Computed values

## W4SeS7 (Cm)
PBE+D3(BJ) results
remark: doubtful
average electron effective mass: 0.49 m0